Calculated properties

Calculations on tetragonal AlInTiHf [No. 139] with DFT (LDA) (remark: doubtful: it includes the strain energy of another functional's geometry) yield an energy of mixing from Ti2InAl and Hf2InAl in the P4/mmm structure of 5.588 meV/atom.